According to transition-state theory on ωB97M-V//r2SCAN+rVV10, tricarbonyl(trimethylenemethane)ruthenium adsorbed on a full inhibitor layer of butanethiol (bound by BuSH + F* → C4H9S* + HF; 4.2 per nm²), less one molecule per cell, on a-HfO2 with 6.7 F/nm² (surface cell area 1.19 nm²) (remark: not checked against measurements; one patch of a glass that a learned potential made; the slab has a lower form; with estimated vibrations) has an Arrhenius E_des for intact molecular desorption at 250 °C of 0.74 eV, a log10(k_des/s⁻¹) for molecular desorption at 150 °C of 8.7, a log10(k_des/s⁻¹) for molecular desorption at 250 °C of 10.4 and a log10(k_des/s⁻¹) for molecular desorption at 350 °C of 11.5.